[r²SCAN+rVV10] single Pt atom on free-standing pristine h-BN monolayer, as adsorbed (remark: this method missed its lab check): absolute out-of-plane displacement from the sheet mid-plane = 2.01 Å
[r2SCAN] CuAl in C2/m, No. 12, Al antisite on the Cu site (AlCu), Cu site, Wyckoff position 4i, nearest neighbor Al at 2.49 Å, β = 125°: relaxation volume in a 240-site supercell = 5.9 Å3, separation between the defect atom and its nearest Cu neighbour = 2.49 Å, distance of the Al defect atom from the centre of its site = 0.10 Å